Computed values

| Crystal | System | Functional | Remark | Shift of the onset of the O K-edge absorption (relative to the same atom without the defect) [eV] | Shift of the centroid of the O K-edge absorption (relative to the same atom without the defect) [eV] |
|---|---|---|---|---|---|
| low-density amorphous structure of InGaZnO$_4$ at 5.24 grams per cubic centimetre | O atom (of a hydroxyl; neighbours Zn at 2.11 Å (which has 4 O), In at 2.28 Å (6 O), In at 2.37 Å (6 O); H at 0.975 Å; 0.97 Å from the defect) at interstitial H (charge +1; as a hydroxyl; nearest metals Zn at 2.5 Å, Zn at 2.5 Å, In at 2.8 Å, In at 2.8 Å and Ga at 2.9 Å) | r2SCAN with a full core hole | such values missed their lab check; a learned potential made the glass; includes a lasting rearrangement of the glass | 1.77 | 0.91 |
| amorphous In-Ga oxide (In:Ga = 2:1) | O atom (neighbours Ga at 1.88 Å (which has 4 O), In at 2.09 Å (5 O), In at 2.13 Å (5 O); 2.59 Å from the defect) at an O vacancy (charge +2; the missing O was bonded to 4 In; nearest metals In at 2.1 Å, In at 2.2 Å, In at 2.4 Å, In at 2.7 Å and In at 3.2 Å) | r2SCAN with a full core hole | such values missed their lab check; a learned potential made the glass | -0.34 | 0.19 |